Within GGA-PBEsol, Ni3Tl2SeS (R3m) (on the lattice of Pd3Tl2SeS) is found to have a density of states within about 0.2 eV of the Fermi level of 0.879 states/eV per atom, a shear modulus (Hill average) of 8.18 GPa, a Young's modulus (Hill average) of 21.94 GPa, an elastic constant C11 of 33.82 GPa, an elastic constant C12 of 24.60 GPa and an elastic constant C13 of 13.44 GPa.

WMoC (Pca21) (+1.6% uniaxial strain along [001], other dimensions held) was studied in GGA-PBEsol, where its density of states within about 0.4 eV of the Fermi level equals 0.525 states/eV per atom, its energy relative to the unstrained cell equals 4.728 meV/atom and its uniaxial stress, positive in tension equals 8.443 GPa.

Within PET-OMAD-S (machine-learned potential), Rb3K2AuSb2 (R-3m) is found to have a bulk modulus of 16 GPa.

Zr2TiCu3 (P4/mmm) was studied in PBEsol+DMFT, where its largest lasting moment of a d shell in the paramagnet equals 0.454 μB, its largest instantaneous moment of a d shell equals 1.711 μB and its mass enhancement of the quasiparticles equals 1.143.

mu-Nb6Co7 (R-3m) (at 5 GPa) was studied in GGA-PBEsol, where its volume equals 13 Å³ per atom.

Within MACE-MPA-0 (machine-learned potential), NaLaPb2O6 (P4/mmm) is found to have a volume of 15 Å³ per atom.

Cd2SnSSe2 (P-3m1) was studied in DFT-LDA, where its density of states within about 0.2 eV of the Fermi level equals 0.118 states/eV per atom.

Within HSE, ScAuTe2 (R-3m) (on the lattice of ScInTe2) is found to have a calculated band gap of 0.0 eV.

ScNiC2 (P4/nmm) was studied in PBEsol+DMFT, where its largest lasting moment of a d shell in the paramagnet equals 0.057 μB, its largest instantaneous moment of a d shell equals 1.037 μB and its mass enhancement of the quasiparticles equals 1.174.

ordered Ba0.25Sr0.5Ca0.25MgCoSn2 (I4/mmm) was studied in GGA-PBEsol, where its volume equals 24 Å³ per atom.

Within MACE-MPA-0 (machine-learned potential), BaSc2S4O12 (P-1) is found to have a bulk modulus of 41 GPa.

Within SCAN0, In3AsS3 (Cm) is found to have a calculated smallest direct gap of 2.108 eV.

ordered BaHf0.5Zr0.5F6 (C222) was studied in HSE, where its calculated smallest direct gap equals 8.864 eV.

CoBiO3 (Pm-3m) was studied in r²SCAN, where its volume equals 11 Å³ per atom.

Sn2BiNbO6 (R3) was studied in r2SCAN+rVV10, where its mean electron mass equals 1.07 electron masses.

ordered MgHfPt2Sb0.5As1.5 (C2) (-0.8% biaxial strain in the (001) plane) was studied in SevenNet-l3i5 (machine-learned potential), where its volume equals 20 Å³ per atom.